Cleavage through a sheet of Pd on Mo sites in the (100) plane of Mo (space group Im-3m) (2.52 Pd per nm² or 1 per 4 primitive cells of the plane, neutral cell, cut between atomic planes 1.58 Å apart) was studied in RPBE on rescaled r²SCAN geometries (remark: not checked against measurements; may be of another magnetic state), where its rigid ΔW$_{sep}$ per Pd atom (doped minus pure crystal) equals -2.42 eV, its ideal cleavage strength (rigid separation, estimated at the opening where the r2SCAN stress peaks) equals 32.1 GPa and its relative change in maximum cleavage stress with respect to the pristine crystal, estimated at the separation where the r²SCAN traction peaks equals -13.6 %.